Ba₂BiKO₅(010) slab (space group Immm), 12.9 Å film / r2SCAN+rVV10 / surface energy: 0.86 J/m2
AgI₂Rb(100) slab (space group I-4m2), 9.0 Å film / PBEsol / theoretical smallest direct gap: 2.335 eV
Br₆CrLiRb₂ (space group P-3m1) / r2SCAN+rVV10 / energy of formation: -1.80 eV/atom
S₅SeZn₆(100) slab (space group C2), 17.2 Å film / HSE06 / electron affinity: 3.39 eV
ordered SnS₀.₂Se₀.₈(100) slab (space group I4/mmm), 4.2 Å film / LDA (remark: doubtful: it includes the strain energy of another functional's geometry) / surface energy: 0.30 J/m2
CaZnSiGeN4 (space group I-4) / MACE-MPA-0 (machine-learned potential) / energy of formation: -0.69 eV/atom
Co₃Ga₂Ge (space group Cmmm), Si substitutional on Ge, 1 in 4 / PBEsol / lattice constant a: 4.024 Å / lattice constant b: 12.10 Å / lattice constant c: 2.829 Å / mean distance from the doped site to its 8 nearest neighbours: 2.392 Å / change in volume per atom: -1.021 %
Cu4Zn2Sn2Se3STe4 (space group Cm) / PBEsol / energy of mixing from Cu2ZnSnSe2Te2 and Cu2ZnSnS2Te2 in the Fmm2 structure: -0.052 meV/atom
PtS₄Se₂Sn₂, neutral S vacancy (site 2 of 4) in a sheet, 27-atom cell, from the pure elements / r2SCAN+SOC (remark: doubtful: it includes the strain energy of another functional's geometry) / defect formation energy: 2.21 eV
Ge₂I₆Mg (space group C2/m) / HSE06 / theoretical band gap: 2.92 eV
AgMg₆Rh(100) slab (space group I4/mmm), 4.6 Å film / r2SCAN+SOC / density of states within about 0.2 eV of the Fermi level: 0.656 states/eV per atom
ordered Sc₀.₅Al₀.₅N (space group Pm) / M06 / theoretical widest gap near the Fermi level: 5.195 eV / theoretical gap between filled and empty levels: 5.195 eV
anticotunnite lithium oxide(010) slab, 7.7 Å film / PBEsol+D3 / electron affinity: 1.23 eV
WMo2Al8 (space group C2/m) / PBEsol / elastic Debye temperature: 574.1 K
Br₂IZr (space group Amm2), Se substitutional on I, 1 in 8 / PET-OMAD-S+D3(BJ) (machine-learned potential) / substitution energy: 0.25 eV
Al2MoO6 (space group P42/mnm), (100) surface, 4.5 Å film / PBEsol / electron affinity: 5.71 eV
NiTa₂V₃ (space group R-3m), neutral vanadium vacancy, 24-atom cell, from the pure elements / r2SCAN / defect formation energy: 2.51 eV
CsKSSe (space group P3m1) / r2SCAN (remark: doubtful) / hole mass (harmonic mean over directions): 2.923 m_e
FeSiTi (space group P-62m) / PBEsol+DMFT / largest lasting moment of a d shell in the paramagnet: 0.714 μB / largest instantaneous moment of a d shell: 1.812 μB
K2HgTe2 (space group Ibam), Se substituting for Te, 1 in 12 / r2SCAN+rVV10 / theoretical widest gap near the Fermi level: 1.443 eV / theoretical gap between filled and empty levels: 1.443 eV
WTe2 (space group Pmn21) / HSE06+D3(BJ) / energy of formation: -0.14 eV/atom; vs lab value: formation enthalpy -38 kJ/mol, or -0.131 eV/atom (single crystal, 298.15 K, fluorine combustion calorimetry)
Sc5Ga3 (space group C2/m), Lu substituting for Sc (site 3 of 4), 1 in 20 / PET-OMat-S (machine-learned potential) / substitution energy: 0.06 eV
La3CuSiS7 (space group P63), Te substituting for S (site 2 of 3), 1 in 14 / r2SCAN+D3(BJ)-ATM (remark: doubtful: it includes the strain energy of another functional's geometry) / substitution energy: 1.80 eV
Ni3Sn-type InTi₃, Pd substitutional on In, 1 in 6 / HSE06 / density of states within about 0.4 eV of the Fermi level: 0.780 states/eV per atom
NaLaTi2O6 (space group R3), neutral Ti-on-La antisite, 40-atom cell / LDA / net spin moment of the cell: 1 μB / largest spin moment on one atom: 0.444 μB
AgCuMg₃Y₃Zn (space group P3), Sn substitutional on Zn, 1 in 6 / BEEF-vdW / density of states within about 0.4 eV of the Fermi level: 0.828 states/eV per atom
Al₈Ni₆Zn (space group R-3), neutral Ni-on-Al antisite defect (6-fold site), 60-atom cell / SOGGA / density of states within about 0.4 eV of the Fermi level: 0.407 states/eV per atom
Fr₂PdSe₂ (space group Immm) / HSE06 / theoretical widest gap near the Fermi level: 1.781 eV / theoretical gap between filled and empty levels: 1.781 eV
RbLiBr2 (space group P4/nmm) / TASK (remark: doubtful) / hole mass (harmonic mean over directions): 0.906 m_e
NbPd6Cu (space group P4/mmm), Fe substituting for Cu, 1 in 4 / SevenNet-l3i5 (machine-learned potential) / substitution energy: 0.25 eV
MgPd3P (space group P21/m), (010) surface, 5.9 Å film / r2SCAN / work function: 4.24 eV
Fe₃MnNi₄ (space group P2/m) / HSE06 / density of states within about 0.4 eV of the Fermi level: 0.405 states/eV per atom / spin polarisation near the Fermi level: -48.42 % / largest spin moment on one atom: 3.790 μB